First-principles data

We ran r2SCAN meta-GGA on Sc$_5$IrAl$_4$ (No. 123) and found that its L* (CIELAB colour) is 81, its CIE 1976 a* coordinate is -1, its CIELAB b* (+ yellow, − blue) is 5 and its chroma (C*$_{ab}$) is 5.